First-principles data

Al2 Co1 (P-3m1) by GGA-PBE → density of states within about 0.2 eV of the Fermi level 0.797 states/eV per atom, spin polarisation near the Fermi level -47.16 %, largest spin moment on one atom 1.432 μB
CuPt-type In0.5Al0.5P(11-20) surface, 4.1 Å thick layer by GGA-PBE → mean distance to the nearest neighbour 2.365 Å, distance between the film's outermost nuclei 2.655 Å, shortest distance between two atoms 2.307 Å
MnP-type platinum monosilicide(010) surface, 7.2 Å thick layer by LDA → work function 4.99 eV; vs experiment: PtSi (Pnma): work function 5.4 eV (approximate mid-value of reported values)
φ-AgIn2 (I4/mcm) by GGA-PBE → formation energy -0.03 eV per atom
ordered AlP0.5As0.5 (P-4m2) by PW91 → calculated widest gap near the Fermi level 1.496 eV, calculated gap between filled and empty levels 1.496 eV
ordered CuIn0.25Ga0.25Al0.5O2 (P2/m) by PBE+D3(BJ) (remark: doubtful: it includes the strain energy of another functional's geometry) → energy of mixing from Cu2InAlO4 and Cu2GaAlO4 in the Pnnm structure 16.15 meV/atom
ordered Sn0.5Ge0.3Si0.2 (Cm) by GGA-PBE → lattice constant a 14.40 Å, lattice constant b 4.335 Å, lattice constant c 10.64 Å, β of the conventional cell 119.4 °
InGaSe2 (R3m), Te substituting for Se (next to 3 In), 1 in 14 by PBE+D3(BJ) → substitution energy 0.64 eV
Ga3PO7 (R3m) by HSE → calculated band gap 4.99 eV
As1 I1 Rh1 (P3m1) by PBE+D3(BJ) → density of states within about 0.4 eV of the Fermi level 0.449 states/eV per atom
Nb2Cr2CN (P21/m), (010) surface, 6.1 Å film by HSE (remark: doubtful: this k-mesh is coarse for a metal) → work function 3.70 eV
GeC (P63/mmc), sheet, 1 layer by LDA → ionization energy 4.74 eV
WTeS (C2/m), sheet, 1 layer by PBE+D3(BJ) → electron effective mass 0.61 electron masses
Cd3 Se1 Te2(11-20) surface (P3m1), 4.5 Å thick layer by LDA → surface energy 0.32 J/m²
Ge1 Si1 W1 (Cmmm) by MACE-MPA-0 (machine-learned potential) (remark: without LO-TO splitting) → highest zone-center phonon 381 cm⁻¹
ordered Sc0.8In0.2N(010) surface (Immm), 4.5 Å thick layer by HSE → electron affinity 2.20 eV
ordered Zr0.5Ti0.5SnS4, 2D sheet by MACE-MPA-0 (machine-learned potential) → energy of mixing from TiSnS4 and ZrSnS4 as such sheets 1.734 meV/atom
Al1 As1 Bi1 In1 (R3m) by PET-OMAD-S (machine-learned potential) → bulk modulus 47 GPa
ordered Ga0.5Al0.5Sb0.75As0.25 (P3m1) by GGA-PBEsol → volume 27.3 Å³ per atom
Mg1 Pb1(100) surface (Pmma), 16.0 Å thick layer by GGA-PBE (remark: doubtful: the cells may differ in a second way, such as a distortion that only some of them made, so their differences needn't come from the stated change) → work function 3.75 eV
HfC (hafnium(IV) carbide), (001)-cut slab, ~12 Å thick by GGA-PBEsol → lattice constant a 3.264 Å, mean distance to the nearest neighbour 2.258 Å, height between the outermost atoms 9.223 Å
La1 O6 Ru1 Sc2 (R3), N(O) (3-fold site), 1-in-24 replacement by MACE-MPA-0 (machine-learned potential) → substitution energy 3.35 eV
ordered Ga0.5Al0.5N(100) surface (Pmn21), 4.8 Å thick layer by HSE06@PBE → ionization energy 6.33 eV
L12 HfRh3 by GGA-PBEsol → density of states within about 0.4 eV of the Fermi level 0.916 states/eV per atom